formula  space group  functional  remark  enthalpy of formation [eV per atom]  lab value
V2GeSi3  Amm2  HSE06  doubtful: it includes the strain energy of another functional's geometry  -0.35  -
In6N2P2SbAs  P1  PBEsol  -  0.01  -
ordered BeCdSe1.5S0.5  Cm  HSE06  doubtful: it includes the strain energy of another functional's geometry  -0.81  -
Sn7Pb  P-43m  SG4  -  0.06  -
silver aluminium diselenide  P-4m2  r²SCAN  -  -0.71  -
Fe5S4  I4/m  PBEsol  -  -0.47  -
GaPTe2  R-3m  PET-OMat-S (machine-learned potential)  -  0.03  -
WC  Cmcm  r²SCAN  -  0.34  WC (P-6m2): formation enthalpy -38 kJ/mol, or -0.197 eV/atom (298 K)
LaAuAs  P3m1  PBEsol  -  -1.00  -
IrPS  P213  HSE06  -  -0.95  -
Ti6Mo3WAl2  I4mm  r2SCAN+SOC  -  -0.22  -
Nb7Pt  I4/mmm  PBEsol  -  -0.20  -
ordered Ba1.5Sr0.5HfSe0.5S3.5  P1  r²SCAN  -  -2.12  -
As2O2Se  I4/mmm  HSE06  -  -0.34  -
Na3VS2Se2  Fmm2  r2SCAN+rVV10  -  -1.18  -
K4AuICl2  P2/m  r²SCAN  -  -1.62  -
Nb6CN5  P-31m  rSCAN  -  -1.26  -
LaTi2Zn4  I4/mmm  PBEsol  -  -0.29  -
Na2PbGeCl6  R3  WC  doubtful: it includes the strain energy of another functional's geometry  -1.32  -
HfWS2Te2  P3m1  LDA  -  -0.73  -
Cs2NaRhCl6  P-3m1  PBEsol  -  -1.53  -
CaLa2Cu  R-3m  r²SCAN  -  0.07  -
MgSnSeO6  P312  r²SCAN  -  -1.49  -
SnSiC  Cm  RPA@r2SCAN  -  0.54  -